Simulation summary

Formula & System & Theory & Remark & Hirshfeld atomic spin moment, Pb [μB] & Total spin magnetic moment [μB] \\
\hline
one lead atom on an unsupported 1T-phase HfSe$_2$ monolayer with one selenium vacancy on the upper side & adsorption from the upper side, relaxed & r2SCAN+rVV10 & the spin state depends on the k-mesh & 0.01 & 2 \\